Calculated properties

| Crystal | Case | Method | Remark | Lower limit of log_10[R_uptake(W(110))/R_uptake(Si₃N₄)] at 250 °C | Lower limit of log_10[R_uptake(W(110))/R_uptake(Si₃N₄)] at 350 °C | log10(uptake rate on W(110) / uptake rate on Si₃N₄) at 250 °C, upper limit | log10(uptake rate on W(110) / uptake rate on Si₃N₄) at 350 °C, upper limit |
|---|---|---|---|---|---|---|---|
| bare W(110) against amorphous Si₃N₄ having 4.3 NH₂ and 4.3 NH sites per nm² | initial uptake of bis(cyclopentadienyl)dimethylhafnium after the inhibitor (dimethylamino)trimethylsilane (100 Pa; a layer with a one-molecule gap in each cell wherever it stays), partial pressure of the precursor: 10 Pa | transition-state theory on optB88-vdW//r2SCAN+rVV10 (no better than guessing on published processes) | r2SCAN+rVV10 missed its lab check on sticking probabilities; first steps on ideal surfaces, not a film's selectivity; one patch of a glass that a learned potential made; the limits are for a further step that takes 1 s or no time; the slab has a lower form; this approach missed its lab check on selectivity; uptake on W(110) may be too high | 3.9 | 1.1 | 7.0 | 7.0 |